Relaxed structures from a DFT study of the Sb vacancy at the Sb core of the 30° Shockley partial in AlSb (F-43m)

They can include metastable forms and reference structures, such as a clean host or a free molecule. Learned potentials proposed many of the starting structures, and made any amorphous part.

The defect in the dipole's cell (Al288Sb287, charge +1), relaxed in r2SCAN:
575
Lattice="23.3494 -21.4254 1.0394 22.1577 21.4254 -0.9375 0 0 17.4789" pbc="T T T"
Sb 13.615 10.256 -0.403
Al 16.157 11.136 -0.262
Al 31.296 11.134 -0.322
Sb 18.725 6.68 -0.216
Sb 26.31 6.668 -0.177
Al 21.258 7.559 -0.178
Al 28.826 7.551 -0.234
Sb 21.225 10.232 -0.188
Sb 28.791 10.226 -0.234
Al 23.75 11.114 -0.179
Sb 16.183 13.816 -0.232
Al 26.259 14.672 -0.161
Al 26.386 3.995 -0.121
Sb 23.743 13.789 -0.135
Al 18.722 14.701 -0.15
Sb 26.262 17.344 -0.073
Sb 18.789 17.377 -0.054
Al 21.325 18.286 -0.021
Sb 13.968 -0.497 0.06
Al 14.149 -3.178 0.226
Al 29.27 -3.119 0.248
Sb 31.912 -7.562 0.418
Sb 34.464 -3.908 0.416
Al 11.671 -6.832 0.49
Al 34.444 -6.612 0.523
Sb 11.693 -4.158 0.526
Sb 9.137 -7.63 0.663
Al 6.588 -3.157 0.875
Al 37.026 -3.064 0.914
Al 4.135 0.51 1.092
Sb 6.544 -0.488 1.164
Sb 44.903 -0.46 1.188
Al 42.401 0.448 1.244
Sb 4.609 3.146 1.346
Sb 37.199 -0.405 1.374
Al 7.199 3.97 1.446
Sb 7.247 6.66 1.509
Al 37.579 4.081 1.619
Sb 10.125 -0.543 1.67
Sb 37.619 6.745 1.656
Al 9.791 7.546 1.702
Sb 12.433 3.08 1.841
Sb 35.073 3.257 1.813
Al 32.587 7.616 1.808
Sb 32.567 10.279 1.838
Al 12.343 11.175 1.759
Sb 14.908 6.685 1.864
Sb 30.094 6.678 1.942
Sb 17.428 10.246 1.935
Al 14.96 4.011 1.952
Al 30.16 4 2.005
Sb 22.523 6.667 2.015
Al 17.447 7.57 1.957
Al 25.046 7.551 2.008
Sb 25.009 10.224 2.001
Al 19.962 11.128 1.995
Al 27.527 11.107 1.96
Sb 19.973 13.805 2.039
Sb 27.513 13.78 2.002
Sb 32.744 -0.452 2.119
Al 12.56 0.421 2.143
Sb 20.067 3.114 2.056
Sb 27.653 3.105 2.067
Al 22.596 3.995 2.073
Al 22.499 14.695 2.062
Al 25.062 18.283 2.147
Sb 25.299 -0.462 2.206
Sb 17.669 -0.447 2.229
Al 20.198 0.446 2.204
Al 27.812 0.433 2.175
Sb 22.545 17.372 2.161
Sb 20.402 -18.297 2.402
Al 22.921 -17.389 2.37
Sb 22.994 -14.714 2.446
Al 22.992 -6.69 2.438
Sb 22.928 -4.017 2.358
Al 17.86 -3.118 2.368
Al 25.451 -3.132 2.37
Al 17.973 -13.806 2.506
Al 25.522 -13.826 2.46
Sb 17.978 -11.134 2.527
Sb 25.549 -11.149 2.482
Al 28.082 -10.267 2.532
Al 20.495 -10.249 2.478
Sb 20.471 -7.575 2.45
Sb 28.075 -7.589 2.495
Al 15.412 -6.694 2.524
Sb 15.351 -4.013 2.458
Sb 30.565 -4.012 2.475
Al 33.092 -3.076 2.532
Al 30.606 -6.689 2.578
Al 10.281 -3.089 2.556
Al 35.059 0.718 2.623
Sb 33.167 -11.183 2.688
Al 12.927 -10.273 2.665
Sb 12.908 -7.598 2.696
Sb 35.716 -7.554 2.74
Al 7.864 -6.768 2.865
Al 38.265 -6.698 2.983
Sb 7.865 -4.107 2.957
Sb 38.324 -4.019 3.075
Al 40.886 -3.14 3.18
Al 8.117 0.44 3.167
Sb 3.041 -0.461 3.306
Al 0.556 0.461 3.342
Sb 41.157 -0.472 3.414
Al 38.658 0.401 3.51
Sb 8.478 3.075 3.643
Sb 38.803 3.104 3.753
Sb 11.071 6.62 3.918
Al 36.365 7.617 3.858
Al 11.054 3.919 3.953
Al 33.87 4.177 4.008
Sb 33.83 6.818 3.999
Al 13.605 7.56 4.026
Sb 13.611 10.253 3.969
Al 31.306 11.133 4.043
Al 28.832 7.562 4.131
Sb 28.795 10.236 4.133
Al 16.151 11.14 4.109
Sb 16.172 13.823 4.144
Sb 16.248 3.117 4.164
Sb 31.427 3.106 4.176
Al 18.787 4.002 4.224
Al 26.386 3.993 4.244
Sb 18.722 6.676 4.155
Sb 26.317 6.668 4.189
Al 21.254 7.559 4.193
Sb 21.228 10.234 4.181
Al 23.753 11.121 4.19
Sb 23.76 13.799 4.233
Al 18.712 14.701 4.227
Al 26.278 14.692 4.205
Al 31.522 0.41 4.328
Sb 23.872 3.105 4.265
Sb 18.767 17.377 4.332
Sb 26.321 17.371 4.296
Sb 13.776 -0.458 4.433
Sb 21.511 -0.455 4.375
Sb 29.021 -0.463 4.403
Al 16.33 0.449 4.375
Al 24.024 0.434 4.374
Al 21.3 18.282 4.362
Sb 19.137 -4.015 4.549
Al 21.651 -3.125 4.527
Sb 24.161 -18.287 4.553
Al 19.146 -17.399 4.603
Al 26.696 -17.38 4.575
Al 21.733 -13.824 4.639
Sb 24.26 -7.583 4.632
Al 19.205 -6.689 4.631
Sb 26.731 -4.028 4.577
Al 14.05 -3.118 4.625
Al 29.256 -3.125 4.624
Sb 19.215 -14.719 4.674
Sb 26.781 -14.706 4.653
Al 29.325 -13.836 4.721
Sb 29.363 -11.151 4.73
Sb 21.752 -11.146 4.661
Al 16.718 -10.251 4.718
Al 24.277 -10.259 4.662
Sb 16.691 -7.578 4.692
Al 26.79 -6.702 4.665
Sb 14.209 -11.148 4.815
Al 31.9 -10.251 4.847
Sb 31.918 -7.557 4.787
Al 11.594 -6.644 4.846
Sb 11.525 -3.93 4.804
Sb 34.485 -3.904 4.781
Al 34.452 -6.609 4.889
Sb 9.124 -7.623 5.026
Al 6.679 -3.156 5.186
Al 35.12 0.717 5.24
Al 37.069 -3.095 5.265
Sb 6.928 -0.48 5.382
Al 4.416 0.462 5.44
Sb 44.81 -0.462 5.607
Sb 37.438 -0.469 5.725
Al 42.316 0.452 5.663
Sb 4.625 3.135 5.708
Al 7.176 4.02 5.797
Sb 7.245 6.696 5.879
Al 37.607 4.084 5.958
Sb 37.629 6.747 6.021
Sb 35.118 3.235 6.137
Al 9.792 7.559 6.064
Al 12.344 11.182 6.128
Sb 12.393 3.058 6.207
Sb 14.899 6.672 6.235
Al 32.579 7.625 6.21
Sb 32.564 10.284 6.218
Al 14.939 3.991 6.316
Al 30.148 4.004 6.341
Sb 30.087 6.681 6.309
Al 17.44 7.564 6.324
Sb 17.427 10.242 6.301
Al 27.527 11.105 6.329
Sb 20.081 3.115 6.419
Sb 27.643 3.105 6.435
Al 22.605 3.997 6.441
Sb 22.529 6.67 6.381
Al 25.05 7.552 6.373
Sb 25.01 10.225 6.369
Al 19.963 11.126 6.363
Sb 19.981 13.802 6.404
Sb 27.51 13.776 6.375
Al 22.507 14.697 6.427
Sb 17.727 -0.452 6.515
Sb 32.96 -0.392 6.472
Al 20.237 0.446 6.533
Sb 22.563 17.374 6.521
Al 25.082 18.288 6.501
Sb 25.266 -0.467 6.586
Al 27.768 0.432 6.57
Al 22.905 -17.386 6.748
Sb 22.921 -4.02 6.726
Al 17.861 -3.121 6.715
Al 25.444 -3.136 6.74
Al 12.632 0.427 6.725
Sb 20.383 -18.294 6.779
Sb 22.987 -14.711 6.821
Al 25.514 -13.814 6.837
Al 20.496 -10.25 6.85
Sb 20.468 -7.576 6.82
Al 22.989 -6.693 6.809
Sb 15.358 -4.032 6.78
Sb 30.589 -3.989 6.839
Al 17.98 -13.803 6.873
Sb 17.978 -11.131 6.895
Sb 25.548 -11.138 6.854
Al 28.084 -10.258 6.905
Sb 28.084 -7.577 6.865
Al 15.415 -6.706 6.873
Al 30.618 -6.672 6.945
Al 33.122 -3.041 6.888
Al 12.926 -10.277 6.993
Sb 12.907 -7.609 6.964
Sb 33.168 -11.173 7.057
Sb 35.713 -7.548 7.113
Al 7.859 -6.769 7.234
Al 10.358 -3.261 7.154
Sb 7.858 -4.11 7.342
Al 38.26 -6.691 7.366
Sb 38.308 -4.01 7.475
Al 40.868 -3.128 7.568
Sb 3.123 -0.455 7.599
Al 0.626 0.46 7.66
Al 7.98 0.487 7.671
Sb 10.358 -0.651 7.809
Sb 41.067 -0.453 7.851
Al 38.557 0.479 7.978
Sb 8.454 3.118 7.996
Sb 38.787 3.155 8.141
Al 36.36 7.618 8.221
Al 11.046 3.942 8.309
Sb 11.066 6.637 8.285
Sb 13.614 10.259 8.337
Al 33.867 4.055 8.35
Sb 33.852 6.728 8.356
Al 13.606 7.567 8.39
Al 31.291 11.132 8.413
Sb 16.282 3.122 8.52
Sb 31.39 3.133 8.534
Sb 18.734 6.689 8.52
Al 28.825 7.55 8.503
Sb 28.788 10.223 8.503
Al 16.158 11.139 8.476
Sb 16.186 13.819 8.509
Al 31.602 0.469 8.614
Sb 23.872 3.104 8.638
Al 18.808 4.019 8.584
Al 26.387 3.994 8.617
Sb 26.31 6.666 8.56
Al 21.265 7.567 8.56
Sb 21.232 10.24 8.551
Al 23.757 11.123 8.559
Sb 23.755 13.799 8.605
Al 18.726 14.704 8.592
Al 26.271 14.687 8.573
Sb 21.491 -0.455 8.748
Sb 29.092 -0.453 8.737
Al 16.575 0.465 8.72
Sb 18.797 17.38 8.691
Sb 26.297 17.362 8.668
Al 21.336 18.288 8.728
Sb 14.122 -0.491 8.77
Al 24.004 0.431 8.753
Sb 24.17 -18.288 8.916
Al 26.703 -17.384 8.935
Sb 19.128 -4.016 8.91
Sb 26.739 -4.021 8.944
Al 21.645 -3.125 8.894
Al 19.148 -17.392 8.986
Sb 19.215 -14.713 9.049
Sb 26.784 -14.709 9.018
Al 21.734 -13.822 9.016
Sb 21.755 -11.144 9.033
Al 24.28 -10.256 9.038
Sb 24.265 -7.58 9.003
Al 19.195 -6.691 8.999
Al 26.796 -6.698 9.036
Al 14.137 -3.168 8.986
Al 29.268 -3.12 8.986
Al 29.323 -13.829 9.097
Sb 29.36 -11.147 9.106
Al 16.707 -10.257 9.086
Sb 16.679 -7.582 9.057
Sb 14.187 -11.133 9.177
Al 31.898 -10.25 9.217
Sb 31.911 -7.556 9.159
Al 11.678 -6.871 9.21
Sb 11.71 -4.24 9.192
Sb 34.464 -3.905 9.156
Al 34.444 -6.608 9.262
Sb 9.134 -7.637 9.388
Al 6.638 -3.151 9.543
Al 37.024 -3.061 9.655
Sb 6.718 -0.467 9.81
Al 4.267 0.481 9.852
Sb 44.933 -0.46 9.964
Al 42.422 0.447 10.003
Sb 37.192 -0.402 10.113
Sb 4.611 3.142 10.082
Al 7.172 4.013 10.171
Sb 7.241 6.69 10.258
Al 37.577 4.085 10.359
Sb 37.616 6.749 10.394
Al 9.788 7.56 10.435
Sb 12.453 3.097 10.533
Al 32.585 7.614 10.547
Al 12.345 11.18 10.497
Sb 35.072 3.26 10.552
Sb 14.92 6.696 10.596
Sb 32.566 10.277 10.573
Sb 10.46 -0.664 10.739
Al 14.984 4.023 10.665
Al 30.158 3.998 10.744
Sb 30.093 6.675 10.68
Al 17.458 7.58 10.691
Al 25.052 7.556 10.746
Sb 25.014 10.23 10.74
Sb 17.435 10.255 10.673
Al 19.97 11.137 10.734
Al 27.532 11.11 10.697
Sb 27.522 13.783 10.738
Sb 20.084 3.119 10.79
Sb 27.651 3.104 10.806
Al 22.607 4.002 10.811
Sb 22.531 6.674 10.753
Sb 19.985 13.813 10.779
Al 22.513 14.704 10.801
Sb 17.778 -0.456 10.939
Sb 25.293 -0.461 10.943
Sb 32.738 -0.452 10.858
Al 27.807 0.432 10.913
Al 12.839 0.473 10.868
Al 20.274 0.452 10.938
Sb 22.574 17.381 10.904
Al 25.099 18.292 10.885
Sb 20.407 -18.296 11.147
Al 22.927 -17.393 11.121
Sb 22.925 -4.015 11.091
Al 17.893 -3.129 11.101
Al 25.45 -3.132 11.106
Sb 22.996 -14.717 11.193
Al 17.971 -13.805 11.245
Al 25.525 -13.829 11.212
Sb 25.549 -11.151 11.228
Al 20.493 -10.248 11.217
Sb 20.468 -7.574 11.185
Sb 28.073 -7.591 11.241
Al 22.99 -6.689 11.176
Sb 15.39 -4.042 11.177
Sb 30.562 -4.011 11.215
Sb 17.975 -11.133 11.261
Al 28.083 -10.271 11.285
Al 15.431 -6.719 11.258
Al 30.604 -6.688 11.319
Al 10.382 -3.286 11.285
Al 33.088 -3.075 11.271
Sb 33.167 -11.172 11.428
Al 12.936 -10.304 11.401
Sb 12.932 -7.639 11.41
Al 35.052 0.72 11.361
Sb 35.717 -7.55 11.479
Al 7.873 -6.767 11.587
Al 38.266 -6.696 11.722
Sb 7.889 -4.103 11.665
Sb 38.324 -4.018 11.814
Al 40.886 -3.14 11.92
Al 8.218 0.42 11.886
Sb 3.174 -0.461 12.084
Al 0.651 0.451 12.102
Sb 41.148 -0.471 12.153
Al 38.651 0.405 12.249
Sb 8.506 3.069 12.335
Sb 38.802 3.107 12.494
Al 11.067 3.934 12.63
Sb 11.079 6.63 12.648
Al 36.364 7.613 12.602
Al 33.868 4.178 12.748
Sb 33.828 6.818 12.739
Sb 13.615 10.257 12.707
Al 13.614 7.565 12.754
Al 16.155 11.143 12.847
Al 31.309 11.13 12.782
Sb 16.272 3.126 12.89
Sb 31.425 3.106 12.916
Sb 18.733 6.687 12.891
Sb 26.32 6.67 12.929
Al 21.266 7.568 12.931
Al 28.834 7.562 12.87
Sb 21.237 10.243 12.92
Sb 28.797 10.236 12.871
Al 23.763 11.13 12.929
Sb 16.174 13.825 12.882
Al 26.296 14.704 12.94
Sb 23.875 3.107 13.007
Al 18.81 4.016 12.958
Al 26.388 3.995 12.985
Sb 23.775 13.809 12.973
Al 18.715 14.702 12.965
Sb 26.362 17.387 13.036
Sb 14.013 -0.496 13.092
Sb 21.529 -0.452 13.135
Sb 29.014 -0.462 13.144
Al 24.038 0.437 13.124
Al 31.516 0.409 13.067
Al 16.526 0.468 13.093
Sb 18.771 17.378 13.068
Al 21.306 18.282 13.095
Sb 24.183 -18.293 13.3
Al 19.146 -17.397 13.344
Al 26.722 -17.399 13.326
Sb 19.156 -4.02 13.29
Sb 26.727 -4.026 13.318
Al 21.667 -3.123 13.269
Sb 19.212 -14.717 13.414
Sb 26.792 -14.722 13.403
Al 21.73 -13.822 13.38
Sb 21.749 -11.144 13.401
Al 24.274 -10.257 13.404
Sb 16.701 -7.59 13.434
Sb 24.257 -7.581 13.373
Al 19.214 -6.694 13.374
Al 26.787 -6.7 13.407
Al 14.16 -3.167 13.371
Al 29.253 -3.124 13.364
Al 29.335 -13.854 13.488
Sb 29.367 -11.165 13.485
Al 16.721 -10.261 13.459
Sb 31.916 -7.558 13.528
Sb 11.636 -4.022 13.52
Sb 34.482 -3.905 13.52
Sb 14.211 -11.153 13.564
Al 31.9 -10.253 13.59
Al 11.641 -6.748 13.583
Al 34.45 -6.61 13.629
Sb 9.13 -7.619 13.761
Al 6.731 -3.132 13.891
Al 37.065 -3.096 14.003
Al 35.112 0.718 13.976
Al 4.607 0.422 14.245
Sb 7.231 -0.503 14.265
Sb 44.817 -0.462 14.322
Al 42.32 0.454 14.389
Sb 37.428 -0.47 14.461
Sb 4.676 3.106 14.455
Al 7.24 3.932 14.557
Sb 7.273 6.63 14.636
Al 37.604 4.084 14.698
Sb 37.627 6.747 14.766
Al 9.8 7.548 14.805
Sb 12.379 3.108 14.933
Sb 35.115 3.236 14.876
Al 12.345 11.178 14.867
Al 14.977 4.003 15.05
Sb 14.902 6.68 14.971
Al 32.58 7.625 14.951
Sb 17.428 10.242 15.04
Sb 32.566 10.286 14.96
Al 30.148 4.005 15.082
Sb 22.53 6.672 15.122
Sb 30.088 6.682 15.05
Al 17.449 7.564 15.062
Al 25.053 7.553 15.114
Sb 25.012 10.227 15.11
Al 19.964 11.125 15.102
Al 27.532 11.101 15.069
Sb 19.981 13.802 15.142
Sb 27.508 13.776 15.116
Sb 32.956 -0.393 15.211
Sb 20.083 3.117 15.162
Sb 27.644 3.106 15.177
Al 22.608 4 15.182
Al 22.508 14.695 15.163
Al 25.083 18.284 15.23
Sb 17.749 -0.452 15.304
Sb 25.267 -0.464 15.34
Al 27.769 0.433 15.316
Al 20.259 0.45 15.3
Al 13.151 0.616 15.282
Sb 22.563 17.372 15.255
Sb 20.387 -18.293 15.517
Al 22.913 -17.39 15.485
Sb 15.408 -4.054 15.541
Sb 22.923 -4.017 15.474
Al 17.904 -3.123 15.466
Al 25.446 -3.133 15.484
Sb 22.988 -14.713 15.558
Al 17.978 -13.803 15.614
Al 25.515 -13.817 15.574
Sb 17.978 -11.131 15.641
Sb 25.549 -11.141 15.592
Al 28.084 -10.26 15.649
Al 20.495 -10.249 15.591
Sb 20.469 -7.575 15.567
Sb 28.083 -7.579 15.606
Al 15.435 -6.731 15.623
Al 22.99 -6.691 15.552
Sb 30.588 -3.99 15.579
Al 33.12 -3.042 15.628
Sb 12.922 -7.618 15.743
Al 30.617 -6.673 15.686
Sb 33.17 -11.182 15.796
Al 12.932 -10.289 15.751
Al 10.369 -3.744 15.816
Sb 35.712 -7.551 15.852
Al 7.865 -6.793 15.983
Al 38.259 -6.693 16.103
Sb 7.805 -4.101 16.103
Sb 38.305 -4.012 16.211
Al 40.865 -3.13 16.301
Sb 3.116 -0.459 16.297
Al 0.618 0.464 16.369
Sb 41.058 -0.454 16.572
Al 38.551 0.477 16.709
Al 8.263 0.316 16.827
Sb 8.544 3.009 16.779
Sb 38.786 3.152 16.878
Sb 11.077 6.631 17.024
Al 36.361 7.618 16.968
Al 11.08 3.939 17.115
Al 33.868 4.054 17.091
Sb 33.853 6.728 17.097
Al 13.611 7.565 17.137
Sb 16.262 3.118 17.273
Sb 31.391 3.133 17.274
Al 18.799 4.009 17.327
Al 31.606 0.47 17.355
Sb 23.87 3.105 17.381
Sb 21.482 -0.453 17.518
Sb 29.097 -0.452 17.48
Al 23.998 0.434 17.507
Al 16.485 0.455 17.465
Al 21.649 -3.124 17.645
Sb 24.182 -18.288 17.651
Al 19.146 -17.392 17.721
Al 26.722 -17.392 17.666
Sb 26.79 -14.716 17.749
Sb 24.266 -7.579 17.742
Al 19.198 -6.689 17.747
Sb 19.132 -4.013 17.673
Sb 26.741 -4.019 17.685
Sb 19.213 -14.714 17.788
Al 29.335 -13.852 17.831
Al 21.732 -13.821 17.751
Sb 29.366 -11.164 17.841
Sb 21.755 -11.144 17.772
Al 16.708 -10.257 17.834
Al 24.279 -10.255 17.774
Sb 16.682 -7.581 17.818
Al 26.796 -6.695 17.774
Sb 14.189 -11.132 17.935
Al 31.9 -10.257 17.956
